Calculated properties

Formula  Symmetry  Case  Theory  Remark  Density of states within about 0.2 eV of the Fermi level [states/eV per atom]
CuSn2  Pnma, orthorhombic  (001)-oriented surface, 11.7 Å thin film  r2SCAN+SOC  doubtful  0.487
BaRuRhP2  I-4m2, tetragonal  (100)-oriented surface, 7.9 Å thin film  LDA  -  0.640